Computed values

crystal & space group & theory & unscreened plasma frequency [eV] & RMS Fermi velocity [×10⁵ m/s] & figure of merit ρ$_{0λ}$ [×10⁻¹⁶ Ω m²] & plasma frequency along the direction where it is lowest [eV] & ω$_p$,max [eV] & electrical resistivity times electron mean free path (ρ·λ) for transport along the best axis [×10⁻¹⁶ Ω m²] \\
\hline
AlTi$_6$Ge$_3$ & Cmcm & r²SCAN & 2.27 & 2.08 & 21.3 & 2.01 & 2.41 & 19.6 \\
Ga$_4$InAg$_3$La$_2$ & P$\bar{4}$m2 & r²SCAN & 4.56 & 6.60 & 16.7 & 3.51 & 5.00 & 13.8 \\